C₁₂H₁₄N₄O₆Zn [#2], at a pressure of 1 GPa / rVV10 (remark: without LO-TO splitting) / highest zone-center phonon: 3269 cm-1
ZrWTi2Si4 [Pmmm] / PET-OMat-S (machine-learned potential) (remark: without LO-TO splitting) / highest zone-center phonon: 383 cm-1
sodium thorium antimonide (Na₂ThSb₂) [#164] / HSEsol (remark: without LO-TO splitting) / highest zone-center phonon: 177 cm-1
intermetallic Pt₂Cu₃Ag₂ [#160] / PET-OMAD-S (machine-learned potential) (remark: without LO-TO splitting) / highest zone-center phonon: 235 cm-1
intermetallic LaIrAl [#189] / SevenNet-l3i5 (machine-learned potential) (remark: without LO-TO splitting) / highest zone-center phonon: 284 cm-1
lead zirconium nitride (PbZrN₂) [#166] / SevenNet-0 (machine-learned potential) (remark: without LO-TO splitting) / highest zone-center phonon: 516 cm-1
lead mercury zinc selenide (Pb₂HgZnSe₄) [#47] / MACE-MPA-0 (machine-learned potential) (remark: without LO-TO splitting) / highest zone-center phonon: 145 cm-1
PbZn₃S₂Se₂ [#25] / HSE12s (remark: without LO-TO splitting) / highest zone-center phonon: 300 cm-1
cesium indium chloride (Cs₂InCl₅) [#123] / vdW-DF2 (remark: without LO-TO splitting) / highest zone-center phonon: 243 cm-1
Mg₅ZnS₂Te₄ [#156] / SOGGA (remark: without LO-TO splitting) / highest zone-center phonon: 371 cm-1
InGaNSb [#156] / LDA (remark: without LO-TO splitting) / highest zone-center phonon: 548 cm-1
yttrium scandium thallium sulfide (YScTl₂S₄) [#10] / PET-OMAD-S (machine-learned potential) (remark: without LO-TO splitting) / highest zone-center phonon: 279 cm-1